First-principles data

Compound; Space group; Method; ε_inf; ε0 − ε∞; Index of refraction; Birefringence; sub-gap reflectivity R; αe [Å³ per formula unit]
CaO7Ti3; Pnma, orthorhombic; r²SCAN; 3.73; 6.23; 1.93; 0.042; 0.101; 16.6